HSE06 on r²SCAN geometries gives an O atom (bonded to 1 Ga and 2 Zn at 1.81 to 1.95 Å) in underdense amorphous InGaZnO4 of density 5.24 g/cm³ (non-defective cell, melt-quench realization 6) (remark: such values missed their lab check; a learned potential made the glass; the sign means little, as η is near 1) a ¹⁷O QCC (C_Q) of 4.25 MHz.